First-principles data

* amorphous In-Zn oxide (In:Zn = 5:1), O atom (bonded to 4 In; 3.07 Å from the defect) at interstitial H (charge -1; as H on metal; nearest metals In at 1.9 Å, In at 1.9 Å, In at 3.1 Å, In at 3.3 Å and Zn at 3.4 Å): r²SCAN (remark: not checked against measurements; a learned potential made the glass; usually not the lowest form at this charge; without the cell's charged background, about 0.2 eV higher per unit of positive charge; with the core hole its sign may differ) initial-state O 1s binding energy relative to the average for oxygen in the defect-free film 0.11 eV, O 1s binding energy shift in the initial-state approximation, relative to the same atom without the defect -0.01 eV
* amorphous In-Zn mixed oxide with a molar In-to-Zn ratio of 1:5, O atom (neighbours Zn at 1.91 Å (which has 4 O), Zn at 1.92 Å (4 O), Zn at 2.10 Å (5 O), In at 2.18 Å (6 O)), non-defective cell, melt-quench realization 4, spectrum broadened by 1 eV, photon energies calibrated using the experimental ZnO peak: LAK with a full core hole on r2SCAN geometries (remark: not checked against measurements; a learned potential made the glass) X-ray absorption cross-section σ at O K-edge peak 1 of 3 1.09 Mb, σ_abs at O K-edge peak 2 of 3 0.52 Mb, σ_abs at the 3rd of 3 O K-edge peaks 0.46 Mb
* transition state for the gas-phase protolysis reaction Nb(CH3O)F4 + CH3OH → Nb(CH3O)2F3 + HF, along the singlet reaction coordinate: ωB97X-D3(BJ) H-F distance (forming bond) 1.07 Å, H–F Mayer bond order (forming bond) 0.62
* monoclinic (P21/c) HfO2 with La on 6.25% of the cation sites and compensating vacancies on 1.56% of the O sites, clamped to the polar phase's (001) plane at 0% biaxial strain, in its own lowest orientation, one quasi-random Hf30La2O63 cell: r2SCAN+rVV10 (remark: not checked against measurements) energy relative to the polar orthorhombic Pca2_1 film -12.6 meV per formula unit
* gas-phase reaction WCl5 + cyclo[OSiH2OSiH2OSiH2OSiH2] → W(OSiH2OSiH2OSiH2OSiH2Cl)Cl4, second reactant: a molecular model of a siloxane ring of four Si; surface modeled: silica: PW6B95-D3(BJ)//ωB97X-D3(BJ) (ωB97X-V for some structures) (remark: not checked against measurements; strong spin-orbit coupling is left out) ΔH‡ (298 K, doublet path, vs. separated reactants) 14.7 kJ/mol
* ferroelectric Pca2_1 HfO2(111) film sandwiched between Ru(0001) electrodes under short-circuit conditions, 6 cation planes thick, hcp Ru strained to fit the film, abrupt single-domain model, polarization counted from cubic fluorite, with 1/2 F added for each outermost cation at its top interface, polarized toward the top interface: PBEsol with a finer k-mesh on r2SCAN+rVV10 geometries (remark: the same calculation in HSE06 missed its lab check) electron barrier Φe at the interface with negative bound polarization charge 1.90 eV, Φn (P pointing toward the interface) 1.98 eV, Φp (P pointing away from the interface) 2.53 eV, depth of the valence-band maximum below the electrode Fermi level (P toward the interface) 2.45 eV
* BiSbTe3 in P2/m, #10, silicon substitutional on bismuth, ordered alloy: r2SCAN+rVV10 with HSE06 band edges (remark: an unsure finite-size correction; spin-orbit coupling matters here, and is left out; a charge may not be stable; this method missed its lab check) transition level ε(−1/+1) measured from the VBM 0.07 eV, transition level ε(−1/+1) measured down from the CBM 0.54 eV
* amorphous Ga-Zn mixed oxide with a molar Ga-to-Zn ratio of 5:1, Ga atom (bonded to 5 O at 1.90 to 1.98 Å), defect-free, melt-quenched sample 3: HSE06 on r2SCAN geometries (remark: such values missed their lab check; a learned potential made the glass) ⁷¹Ga quadrupolar coupling constant C_Q -14.3 MHz
* Fe on Ga's site with added H near the interface of Al2O3 on GaN(0001), interface 1 (Al2O3 on Ga-polar GaN(0001)), 3.4 Å into the GaN: HISS (remark: one site in one model; the passivant doesn't stay bonded at the defect; its depth differs with its charge; not checked against measurements) energy of the +1/0 transition level relative to the valence-band edge of GaN 1.55 eV
* proton dissociation step [Ce(C2H5NO2)(OH)(H2O)5]^3+ <=> [CeO(C2H5NO2)(H2O)5]^2+ + H^+ in water, ligand, in any protonation state: glycinate: ωB97M-V/SMD//B3LYP-D4 with 12 explicit outer waters (remark: this method missed its lab check; the method's mean absolute error on like measurements is 1.6 log units; a species may have a lower form) acidity constant pK_a at 25 °C 0.4, standard reaction free energy ΔG° at 25 °C 2.5 kJ/mol
* Σ9(221)[1-10] STGB in CsCl-type NiAl with Co substituted for Ni, 1.35 solute atoms/nm²: r2SCAN + Landauer transport (remark: this method missed its lab check on pure metals' clean boundaries; a lower structure may exist; the solute hardly binds there; the solute's site lies off the boundary plane; what a magnetic solute adds depends strongly on the functional; the functionals differ on the solute's moment; may not be converged) impurity-induced excess boundary resistance (resistance × area) -0.010 fΩ m², area-specific resistance 1.11 fΩ m², mean probability of electron backscattering at the interface 54.0 %, conductance per area from the Landauer formula 0.4876 ×10¹⁵ S/m²
* clean Ge(111) 2×2 surface with Ge adatoms, reaction SbH3(g) → SbH2* + H* (dissociative adsorption; SbH2 goes to the Ge adatom and H to the Ge rest atom) at an adatom and the nearest rest atom (bare Ge and bare Ge), 1.66 nm² slab cell: transition-state theory on r2SCAN+rVV10 (remark: this method missed its lab check on barriers; a barrierless path may exist; a lower path may exist) log10 of the number of barrier crossings per second per free site from the gas at 1 Torr, 300 °C 2.3, log10 of the number of barrier crossings per second per free site from the gas at 1 Torr, 400 °C 2.3, log10 of the number of barrier crossings per second per free site from the gas at 1 Torr, 500 °C 2.3, log10[k(300 °C)/s⁻¹], starting from the adsorbed state 9.0, log10[k(400 °C)/s⁻¹], starting from the adsorbed state 9.3, log10[k(500 °C)/s⁻¹], starting from the adsorbed state 9.6
* hexagonal GaN, manganese substitutional on gallium next to a hydrogen interstitial, charge +1, spin 2, about Cs symmetry, nucleus: Ga with 4 N at 1.91 to 1.99 Å and 1 Mn at 2.72 Å, 2.72 Å from the atom with the most spin, mean of 2 alike: DD-PBE0 on HSE06 geometries nuclear quadrupole coupling constant (NQCC) of gallium-69 -20.5 MHz, site spin magnetisation (Voronoi-cell integration) 0.006 electrons
* Ag in Fm-3m, #225, freestanding (111) thin film (t = 0.71 nm), thickness: 3 atomic layers, adsorbate: Cl (ordered, top side only), coverage: 6.9 atoms/nm²: PBEsol on rescaled r2SCAN geometries (remark: not checked against measurements; the adsorbed atoms are so close that they probably repel and overlap) adsorption energy per Cl atom relative to ½ Cl2 (negative = bound, no ZPE) -1.08 eV
* surface obtained by adding 10.7 N atoms per nm² to bare Mo(110), recoil ejection of N from the surface, 10.2 eV primary knock-on atom N, 0.33 Å deeper than the outermost atom, 3 N–Mo bonds to the slab, directed along the normal toward vacuum, 0.84 nm² cell, 0 K, one simulation: r2SCAN molecular dynamics potential energy change at 47.65 fs 6.80 eV, potential energy change at 61.56 fs 7.42 eV
* a-SiO2 (free OH areal density 1.4 nm⁻²), one impact of a neutral 25 eV Ne atom, normal impact, in-plane distance from the aim point 0.34 Å for O (depth 0.6 Å) and 1.46 Å for Si (depth 1.2 Å), sample at 0 K, depths referenced to the topmost host atom, negative outward: r2SCAN molecular dynamics (remark: one trajectory, not a mean; a learned potential made the glass) distance of the incident particle from the nearest target atom 41.5 fs into the simulation 2.53 Å, distance of the incident particle from the nearest target atom 53.5 fs into the simulation 2.65 Å, distance of the incident particle from the nearest target atom 101.5 fs into the simulation 3.18 Å, distance of the incident particle from the nearest target atom 152.5 fs into the simulation 2.25 Å, distance of the incident particle from the nearest target atom 246.5 fs into the simulation 2.63 Å, distance of the incident particle from the nearest target atom 324.9 fs into the simulation 3.18 Å